Computed values

Ag5Al, slab cut parallel to the (11-20) plane, film thickness ~9 Å, {110}-oriented with respect to the parent cubic axes, Cd in place of the outermost Ag / HISS / density of states N(E) averaged over approximately EF ± 0.2 eV: 0.278 states/eV per atom
Co3AgCu2 (#156), (11-20) face, 6.4 Å thick film / r2SCAN meta-GGA / density of states N(E) averaged over approximately EF ± 0.2 eV: 0.572 states/eV per atom / DOS spin polarization near EF: -54.19 % / maximum site-projected spin moment: 2.120 μB
RuNi2Cu (#123), (110) face, 7.3 Å thick film / DFT (PBEsol) (remark: doubtful) / density of states N(E) averaged over approximately EF ± 0.2 eV: 1.368 states/eV per atom
MnAlSi (P4/nmm) / DFT (PBEsol) / density of states N(E) averaged over approximately EF ± 0.2 eV: 0.527 states/eV per atom / DOS spin polarization near EF: -56.44 % / Voigt–Reuss–Hill shear modulus: 70.66 GPa / E_VRH: 183.4 GPa / second-order elastic constant C11: 221.3 GPa / second-order elastic constant C12: 123.2 GPa
Sc2VC2 (#15) / DFT (PBEsol) / density of states N(E) averaged over approximately EF ± 0.2 eV: 0.564 states/eV per atom / Voigt–Reuss–Hill shear modulus: 103.4 GPa / E_VRH: 249.8 GPa / polycrystalline Poisson's ratio ν (Hill average): 0.207 / polycrystalline P-wave velocity: 8.228 km/s / shear sound speed (polycrystalline): 4.998 km/s
CaMg2Cu2 (C2/m) / HSE12s / density of states N(E) averaged over approximately EF ± 0.2 eV: 0.365 states/eV per atom
Ru2Co3 (C2/m), (100) surface, 3.6 Å film / mBEEF / density of states N(E) averaged over approximately EF ± 0.2 eV: 1.161 states/eV per atom / DOS spin polarization near EF: -22.86 % / maximum site-projected spin moment: 2.058 μB
V8Ir (I4/mmm), (100) surface, 4.4 Å film / HSE06 hybrid DFT / density of states N(E) averaged over approximately EF ± 0.2 eV: 1.048 states/eV per atom